{"compound": "Al2 As1 B6 P2 Sb5", "space_group": "Cm, no. 8", "method": "GGA-PBEsol", "remark": "doubtful: the cell and its end members may not have kept one structure", "E_mix (ref. AlB3PAs3 and AlB3PSb3, both Pm) [meV per atom]": -11.97}